With r2SCAN+rVV10, we obtain for the etch step (*Si)3SiF + H2O(g) → (*Si)2SiF(OH) + *SiH (H2O breaking the Si-Si back bond) on Si(111), with one H on each top Si atom (1.15 nm² cell) a ΔZPE of activation from the adsorbed state of -0.12 eV, a ΔZPE‡ (separated reactants → TS) of -0.06 eV, a ZPE correction to the adsorption energy before reaction of 0.05 eV and a zero-point energy correction to the reaction energy, from separated reactants to product of 0.02 eV. Calculations on the reaction BH3(g) → BH2* + H* (dissociative adsorption; BH2 goes to the Ge rest atom and H to the Ge adatom) at an adatom and the nearest rest atom (bare Ge and bare Ge) on clean Ge(111)-(2×2) with adatoms (surface cell area 1.66 nm²) with r2SCAN+rVV10 (remark: other bonds change too) yield a zero-point vibrational energy (ZPVE) correction to the barrier height, measured from the adsorbed state of -0.06 eV, a difference in zero-point energy between the transition state and the separated reactants of 0.01 eV and a zero-point energy correction to the reaction energy from the separated reactants to the product of 0.03 eV. With r2SCAN+rVV10, we obtain for the reaction GeCl4(g) → GeCl3* + Cl* (dissociative adsorption) at neighbouring atoms of two dimers in one row (bare Ge and bare Ge) on otherwise H-covered Si(001)-2×1 (2.36 nm² cell) a zero-point vibrational energy (ZPVE) correction to the barrier height, measured from the adsorbed state of -0.01 eV, a difference in zero-point energy between the transition state and the separated reactants of 0.00 eV, a ZPE correction to the adsorption energy of the unreacted adsorbed state of 0.01 eV and a zero-point energy correction to the reaction energy from the separated reactants to the product of 0.02 eV. With r2SCAN+rVV10, we obtain for the reaction O-H* + SiMe3(OEt) → O-SiMe2(OEt)* + CH4 (first ligand exchange) on hydroxylated α-cristobalite SiO2(101) with 4.9 single silanols per nm² (surface cell area 1.63 nm²) a zero-point vibrational energy (ZPVE) correction to the barrier height, measured from the adsorbed state of -0.10 eV, a difference in zero-point energy between the transition state and the separated reactants of -0.08 eV, a ZPE correction to the adsorption energy of the unreacted adsorbed state of 0.02 eV and a ZPE correction to the reaction energy, separated reactants → separated products of -0.04 eV.